DFT results

[DFT (LDA)] monoclinic Mg3Zn5O8 [Pm], -2% uniaxial strain along [001]: longest O bond length in the first coordination shell = 1.969 Å, mean ε_trans = 0.730 %
[DFT-PBE] orthorhombic P2TeO8 [Pnnm], +1.5% biaxial strain in the (001) plane: longest O bond length in the first coordination shell = 1.614 Å, relative change in the (001) interplanar spacing = -0.584 %